Computed values

Calculations on HgPbTe₂ (Amm2, No. 38) with vdW-DF2 yield a density of states within about 0.2 eV of the Fermi level of 0.542 states/eV per atom. With r²SCAN, we obtain for GaNiSc (P6̄2m, No. 189) (+3% uniaxial strain parallel to [11̄00]) a lattice constant a of 6.939 Å, a lattice constant c of 3.419 Å, a density of 6.169 g/cm³, a mean distance to the nearest neighbour of 2.555 Å, a shortest distance from Ga to its first shell of neighbours of 2.445 Å and a longest distance from Ga to its first shell of neighbours of 3.148 Å.